DFT results

Ia-3 In2O3 with 9.5×10²⁰ W atoms/cm³ occupying 3.12% of the In positions, charge-neutral periodic doping, site bonded to 6 oxygen atoms, cell fixed to the undoped r2SCAN lattice, dopant site symmetry 2, no spin-orbit interaction / TASK on r²SCAN geometries (remark: not checked against measurements; another form is close in energy, and other methods may prefer it) / electron–dopant coupling strength (RMS matrix element × cell volume, Δk = 0.62 Å⁻¹, 1.21 eV from the CB edge) 46 eV Å³
initially bare wurtzite ZnO(10-10), after replacing 8.9 O per nm² by 2 F each, 1.34 nm² cell / r²SCAN+rVV10 / number of back bonds broken in the simulation cell 0.0
fluorinated alpha-Al2O3(0001), 10.2 F/nm², reaction AlI3* → Al vacancy + AlI3(g) at a top Al atom (originally bonded to 3 F and 3 O), reconstructed surface, 1.37 nm² cell / r²SCAN+rVV10 (remark: not checked against measurements; a state may be metastable; the starting site has a lower form; the surface has many rebuilt forms, and lower ones may exist) / desorption energy of the etching product 3.47 eV
aqueous half-reaction [SnF3(OH)(H2O)2] + 2 e⁻ ⇌ [SnF3(OH)]²⁻ + 2 H2O / ωB97M-V/C-PCM//B3LYP-D4 with no outer waters and a literature proton hydration energy (remark: the same calculation in ωB97M-V/SMD missed its lab check) / standard potential E° vs. SHE -0.20 V
wurtzite AlN:O with 6.25% anion-site substitution and 2.08% of cation sites vacant for charge compensation, fully relaxed Al47N45O3 supercell / DFT-HSE06 (remark: the same calculation in r2SCAN+rVV10 missed its lab check) / thickness-extensional coupling factor squared, k_t² 7.0 %
amorphous InGaZnO4 with 6.9 OH groups/nm², C atom (bonded to 3 H and Al; one of 2 alike) of intact adsorbed AlMe2(OiPr), coverage 0.86 × 10¹⁴ cm⁻² / PBEsol ΔSCF on r²SCAN+rVV10 geometries (remark: its lab check passed, but had no case like this; one small patch, and a learned potential made the glass; the surface is metastable, as it has a lower form; a bond of the surface opens) / C 1s XPS binding energy referred to the vacuum level of the surface before adsorption and calibrated to a single measured peak 288.13 eV
(101) face of alpha-cristobalite SiO2 carrying 4.9 hydroxyls per square nanometre as single silanols, C atom (in a molecule with no bond to the surface; bonded to 2 H, N and C; one of 3 alike) of intact adsorbed NEt3, coverage 0.61 × 10¹⁴ cm⁻² / r²SCAN+rVV10 / shortest C–H bond length 1.09 Å / max. C-H bond distance 1.10 Å / interatomic distance between bonded C and N atoms 1.48 Å / d_C-C 1.52 Å / height z (z = 0 at the top heavy atom of the adsorbate-free surface) 2.5 Å
reaction Ru(acac)3* → Ru(CH3C(O)CHC(CH2)O)(acac)2* + H* on Ru(0001) precovered with 0.6 acac per nm², 1.59 nm² cell, acac: acetylacetonate / r²SCAN+rVV10//rev-vdW-DF2 (remark: the same calculation in rev-vdW-DF2 missed its lab check on clean surfaces' barriers; any barrier to entering the layer is left out) / transition-state level on the energy profile, with the gas-phase reactant as zero -3.65 eV
β-Si3N4(0001) (NH2: 6.0 nm⁻², NH: 6.0 nm⁻²), band of the bend of NH bonded to Hf and Si (one mode per cell) at the reacting site after the step N-H* + Hf(NEtMe)4 → N-Hf(NEtMe)3* + HNEtMe, A_cell = 1.5 nm² / rev-vdW-DF2 (remark: not checked against measurements; the product may have lower forms) / IIR per cell (E ⊥ surface) 120 km/mol
gas-phase reaction InH3(NMe3) → InH3 + NMe3 / PBE0-D3(BJ) (remark: this method missed its lab check) / bond dissociation enthalpy (BDE) at 298 K 86.9 kJ mol⁻¹ / entropy change of the reaction at 298 K and 1 bar 142 J/(mol K)
SiHI2 adsorbed on a silicon-terminated NbSi2(10-12) slab precovered with 6.5 bromine atoms per nm², lateral cell area: 1.53 nm² / rev-vdW-DF2 (remark: this method missed its lab check on clean surfaces; the surface itself rearranges; the layer rearranges into a higher form than its reference, and a lower one may exist) / formation energy taking HI(g), SiH4(g) and H2(g) as reference states -1.40 eV
GaN (space group P6_3mc, hexagonal), wurtzite-type, equal biaxial tensile strain parallel to (0001), out-of-plane lattice parameter optimized / DFT-r2SCAN / effective elastic constant of the slowest sound wave at a biaxial strain of 14% 27.7 GPa
gaseous Mo(NMe2)3, name: tris(dimethylamido)molybdenum / r²SCAN-D4//ωB97X-D3(BJ) (remark: not checked against measurements; an electronic state is unsure) / vertical IE 6.55 eV
amorphous In-Ga-Zn oxide (In:Ga:Zn = 3:1:1), O atom (of those within 4 Å) whose 1s level changes most at an O vacancy holding one H (charge -1; with two electrons trapped on metals) / DFT-r2SCAN (remark: such values missed their lab check; a learned potential made the glass; most sites may ionize in a larger cell; some sites include a lasting rearrangement of the glass; most sites are probably less stable than at charge +1) / mean absolute ¹⁷O NQCC (C_Q) of 9 oxygen sites 3.61 MHz / unsigned ¹⁷O QCC (C_Q), min. over 9 sites 1.90 MHz / upper end of the range of ¹⁷O C_Q magnitudes across 9 sites 5.26 MHz / 1σ spread in the magnitude of C_Q(¹⁷O) across 9 sites 1.17 MHz
amorphous InZnO_x (In/Zn = 2/1), O atom (bonded to 3 In; 2.56 Å from the defect) at an O vacancy holding one H (charge -1; as H on metal; the missing O was bonded to 3 In; nearest metals In at 1.5 Å, In at 2.1 Å, In at 2.4 Å, Zn at 2.4 Å and In at 3.6 Å) / DFT-r2SCAN (remark: such values missed their lab check; a learned potential made the glass; it may ionize in a larger cell; metals trap two of the electrons, and in HSE06 such forms are almost never as stable as charge +1; includes a lasting rearrangement of the glass) / ¹⁷O quadrupolar coupling constant C_Q 5.58 MHz / asymmetry parameter of the nuclear quadrupole interaction 0.39
bare Co(0001), ordered monolayer of the sulfonic acid C12H26O3S (R-SO3H → RSO3* + ½ H2, R = dodecyl), 4.76 molecules per nm², 1 per cell / rev-vdW-DF2 (remark: this kind of calculation missed its lab check) / monolayer thickness d between the uppermost atoms of the uncoated substrate and of the molecules, neglecting H 15.5 Å
Hf0.5Zr0.5O2:Cd (Pca2₁, 9.38% cation-site substitution, 4.69% of O sites vacant for charge balance), no applied stress, random alloy modelled by one Zr15Hf14Cd3O61 SQS, single-domain, axis convention: 1 the longest axis, 3 parallel to P on the fluorite-referenced branch / DFT-PBEsol (remark: not checked against measurements; the polar phase is strongly distorted; a more distorted form of the stress-free polar phase is lower) / piezoelectric stress constant e31 0.54 C/m2 / piezoelectric stress constant e32 -0.55 C/m2 / piezoelectric stress constant e15 0.45 C/m2 / piezoelectric stress constant e24 1.21 C/m2
Ce-doped orthorhombic Pbcn Hf0.5Zr0.5O2 with 6.25% of cation sites doped, lattice-matched to the polar phase's (001) plane under -1% biaxial strain, own minimum-energy orientation, cation disorder from a single Hf15Zr15Ce2O64 SQS / HSE06 on r²SCAN+rVV10 geometries (remark: not checked against measurements) / ΔE relative to the polar Pca2_1 film 12.6 meV per formula unit
4H-SiC, O substitutional on C neighboring a vacancy on the C sublattice (O_C–V_C), 4H polytype, charge -1, spin 1/2, on the hexagonal site of C and the quasi-cubic site of C, about Cs symmetry, nucleus: Si with 4 C at 1.88 to 1.92 Å, 4.15 Å from the atom with the most spin / r²SCAN on HSE06 geometries (remark: the isotropic part lacks core polarization) / Fermi-contact hyperfine coupling a for silicon-29 -29.0 MHz / ²⁹Si dipolar hyperfine coupling T (A∥ = a_iso + 2T) -0.14 MHz
gas-phase dissociation n-C3F7I⁻ → C2F5⁻ + CF2I, parent molecule: heptafluoro-1-iodopropane / ωB97M-V//ωB97X-D3(BJ) (remark: not checked against measurements) / energy change on dissociation at 0 K 3.25 eV
isolated system of one neutral lutetium atom and one neutral bismuth atom, zero of energy at infinitely separated atoms, lowest electronic state obtained / scalar-relativistic r²SCAN (remark: not checked against measurements; lacks spin-orbit coupling, which matters here) / two-body interaction energy at 2 Å separation 4.154 eV / two-body interaction energy at 2.2 Å separation 0.252 eV / two-body interaction energy at 2.4 Å separation -1.429 eV / two-body interaction energy at 2.6 Å separation -1.917 eV
dissociative attachment of a free electron to CrO2F2 (gas phase, products CrO2F⁻ and F) / B2GP-PLYP-D3(BJ)//ωB97X-D3(BJ) (remark: not checked against measurements; the double hybrid and the other functionals disagree) / Eth (thermochemical, 0 K) 2.70 eV
YMgTl (space group P-62m), r2SCAN structure / LAK / average Fermi velocity 4.75 ×10⁵ m/s
single K adatom on a free-standing pristine 1T-HfSe2 monolayer, at the first-order saddle point of the penetration path / r²SCAN+rVV10 (remark: the spin state depends on the k-mesh) / local magnetic moment on the K atom from Hirshfeld partitioning 0.00 Bohr magnetons / net spin magnetization 1 Bohr magnetons